Calculated properties

compound & symmetry & system & functional & remark & total-energy difference E − E(ordered Pmm2) [meV per atom] \\
\hline
ordered In0.5Ga0.5As0.5Sb0.5 & Ima2, no. 46 & - & PBE0 & doubtful: it includes the strain energy of another functional's geometry & -0.044 \\
scandium barium tantalum oxide ScBa2TaO6 & P4/mmm, no. 123 & P4/mmm site ordering, fraction of unlike pairs = 33% & r²SCAN+rVV10 & doubtful: it includes the strain energy of another functional's geometry & 0.202 \\
ordered In0.5Ga0.5P0.5Sb0.5 & I-4m2, no. 119 & - & SCAN & doubtful: it includes the strain energy of another functional's geometry & 6.729 \\
lead zirconium tin oxide Pb2ZrSnO6 & Amm2, no. 38 & - & PET-OMAD-S+D3(BJ) (machine-learned potential) & - & -8.565 \\
ordered WS1.5Se0.5 & P2/m, no. 10 & - & PBE+D3(BJ) & - & -1.605 \\
TlGaPAs & Ima2, no. 46 & - & r²SCANh & doubtful: it includes the strain energy of another functional's geometry & 1.231 \\
BaSrZr2O6 & Amm2 & - & LDA & doubtful: it includes the strain energy of another functional's geometry & -6.719 \\
ordered InP0.25As0.5Sb0.25 & Amm2, no. 38 & - & r2SCAN & doubtful: it includes the strain energy of another functional's geometry & 11.27 \\
ordered In0.25Ga0.25Al0.5N & Aem2, no. 39 & - & PET-OMAD-S (machine-learned potential) & - & 1.631 \\
tantalum molybdenum arsenide TaMo3As4 & Fmm2, no. 42 & - & r²SCAN+rVV10 & doubtful: it includes the strain energy of another functional's geometry & -0.102 \\
niobium vanadium nitride NbVN2 & Imm2, no. 44 & - & rev-vdW-DF2 & doubtful: it includes the strain energy of another functional's geometry & -18.62 \\
LiNbSO & Pm & - & PBEsol & doubtful: it includes the strain energy of another functional's geometry & 34.89 \\